First-principles data

Within PET-OMAD-S (machine-learned potential), In2AlP3 in #44 is found to have a volume of 23.6 Å³ per atom.
A neutral Pb vacancy (next to 5 S and 1 Se) in Pb2Sn2S3Se in P1 (32-atom cell, from the pure elements) was studied in PBEsol, where its formation energy equals 1.18 eV.
Within PBE+D3(BJ), a two-dimensional crystal of 1T-HfS2 in #164 (2 ML) is found to have a mean electron effective mass of 0.43 electron masses.
The (11-20) facet of ilmenite-type LiNbO3 in #148 (slab thickness = 5.2 Å) was studied in PBE (remark: doubtful: it includes the strain energy of another functional's geometry), where its surface energy equals 0.43 J/m².